First-principles data

With PBEsol+DMFT, we obtain for a neutral V_Sb center in Ti₂FeCoSb₂ [I4̄2d] (24 atoms/cell) a largest long-lived d-shell local moment in the paramagnetic state of 1.308 μ_B and a maximum equal-time d-shell moment of 2.096 μ_B. Calculations on the FePt₅ (110) surface [P4/mmm] (t_film = 7.7 Å) with HSE06 (remark: doubtful: it includes the strain energy of another functional's geometry) yield a surface formation energy of 2.01 J/m^2. With HISS, we obtain for the (110) surface of Mn2CoZn [P4mm] (8.0 Å film) a calculated E_gap of 0.00 eV. With HSE06, we obtain for Y₃IrNi₂Al₃ [P6̄2m] a near-Fermi-level density of states (DOS, window half-width ≈ 0.2 eV) of 0.632 states/eV per atom. Calculations on La₆IrNi [P1̄] with r2SCAN yield a near-Fermi-level density of states (DOS, window half-width ≈ 0.4 eV) of 1.231 states/eV per atom. Calculations on Ti₂VMo₂ [R3̄m] with MACE-MPA-0 (machine-learned potential) yield a C44 of 50.87 GPa, a Poisson's ratio (Hill) of 0.378, an aggregate compressional wave velocity V_P of 5.447 km s⁻¹, a speed of sound (shear waves, polycrystal) of 2.409 km s⁻¹ and an elastic-constant Debye temperature T_D of 324.1 K. Calculations on Au₃Ag₃In₂ [P3m1] with r2SCAN+SOC yield a near-Fermi-level density of states (DOS, window half-width ≈ 0.4 eV) of 0.317 states/eV per atom. With DD-PBE0, we obtain for an Ir_Sb center in Y₃SbO₇ [Cmcm] (substitution level 1/4) (remark: doubtful) a calculated largest E_g near the Fermi energy of 2.625 eV.